DFT results

According to r2SCAN, CdIn2Se4 (space group P-42m) (-0.5% biaxial strain in the (001) plane) has a hole effective mass m$_{h}$* harmonically averaged over directions of 0.716 m_e, a strain-induced change in total energy of 0.290 meV/atom and a half-trace of the in-plane stress tensor (compression negative) of -0.271 GPa.
At the PBE level, Ga$_{2}$Al$_{2}$P$_{3}$As (space group Pm, no. 6) (-0.8% [100] uniaxial strain) shows a hole effective mass m$_{h}$* harmonically averaged over directions of 0.293 m_e, a strain-induced change in total energy of 0.664 meV/atom and a uniaxial tensile stress (negative in compression) of -1.217 GPa.
According to PBE, zinc-blende CdS (space group F-43m) (at 1 GPa) has a hole effective mass m$_{h}$* harmonically averaged over directions of 0.296 m_e. Measurements on CdS (P63mc) at ambient pressure find a hole mass of 0.8 m_e (300 K).
According to LDA, germanium disulphide-II ((110)-plane biaxial strain: -0.5%) has a hole effective mass m$_{h}$* harmonically averaged over directions of 0.510 m_e, a strain-induced change in total energy of 0.203 meV/atom and a half-trace of the in-plane stress tensor (compression negative) of -0.301 GPa.
According to WC, LiNaS$_{2}$ (space group P3m1, no. 156) ((0001)-plane biaxial strain: -1.5%) has a hole effective mass m$_{h}$* harmonically averaged over directions of 1.376 m_e.
At the WC level, AlInSc$_{2}$N$_{4}$ (space group P2/m, no. 10) ((010)-plane biaxial strain: -3%) (remark: doubtful) shows a hole effective mass m$_{h}$* harmonically averaged over directions of 0.664 m_e.
At the PBE+D3(BJ) level, BiSeI (space group Pnma) (remark: doubtful) shows a hole effective mass m$_{h}$* harmonically averaged over directions of 0.594 m_e.
According to r2SCAN, rocksalt baria has a hole effective mass m$_{h}$* harmonically averaged over directions of 1.017 m_e.
According to PBEsol, InAl$_{3}$P$_{4}$ (space group P$\bar{4}$3m, no. 215) ((001)-plane biaxial strain: +1%) has a hole effective mass m$_{h}$* harmonically averaged over directions of 0.354 m_e, a strain-induced change in total energy of 1.497 meV/atom and a half-trace of the in-plane stress tensor (compression negative) of 1.114 GPa.
At the r2SCAN level, HfSiO$_{4}$ (hafnium(IV) silicate) (space group Imm2, no. 44) (at p = 7.5 GPa) shows a hole effective mass m$_{h}$* harmonically averaged over directions of 2.284 m_e.
According to PBE, SnTi$_{2}$Pb$_{3}$O$_{9}$ (space group Pm, no. 6) (remark: doubtful) has a hole effective mass m$_{h}$* harmonically averaged over directions of 0.697 m_e.
At the GLLB-SC level, Pb$_{2}$SnSeTe$_{2}$ (space group Imm2, no. 44) (remark: doubtful) shows a hole effective mass m$_{h}$* harmonically averaged over directions of 0.487 m_e.
According to r2SCAN, matlockite-type SrFCl (space group P4/nmm, no. 129) ((001)-plane biaxial strain: +2.4%) (remark: doubtful) has a hole effective mass m$_{h}$* harmonically averaged over directions of 1.624 m_e.
According to PBE+D3(BJ), ZnMgO$_{2}$ (space group Cm, no. 8) (at p = 3 GPa) has a hole effective mass m$_{h}$* harmonically averaged over directions of 0.883 m_e.
According to PBEsol, LuYAl2O6 (space group Fm-3m) (on the lattice of LaYAl2O6) has a hole effective mass m$_{h}$* harmonically averaged over directions of 0.747 m_e.
According to r²SCAN+D3(BJ)-ATM, Mo$_{2}$V$_{2}$O$_{11}$ (space group R$\bar{3}$m, no. 166) (remark: doubtful) has a hole effective mass m$_{h}$* harmonically averaged over directions of 2.068 m_e.